Simulation summary

crystal, case, theory, remark, "log10(net TOF / s⁻¹) at 150 °C, without competing reactions", "log10(net TOF / s⁻¹) at 250 °C, without competing reactions", "log10(net TOF / s⁻¹) at 350 °C, without competing reactions"
amorphous SiO2 with 4.1 OH per nm², "reaction O-H* + Mo(cht)(CO)3 → O-Mo(CO)3(cht·H)* (Mo(cht)(CO)3 = tricarbonyl(cycloheptatriene)molybdenum) at a full inhibitor layer of butylphosphonic acid (bound by BuPO3H2 + OH* → PC4H10O3* + H2O; 3.4 per nm²), 1.45 nm² cell, gas at 10 Pa", transition-state theory on HSE06-D3(BJ)//r2SCAN+rVV10, "not checked against measurements; an unconfirmed saddle; one patch of a glass that a learned potential made; the product can fall back, so it assumes a further step that takes 1 s; the slab has a lower form; with estimated vibrations", -31.4, -28.1, -25.9